DFT results

* Ge2La3Pd2 [Immm]: vdW-DF-cx (remark: doubtful: it includes the strain energy of another functional's geometry) E_form -0.85 eV atom⁻¹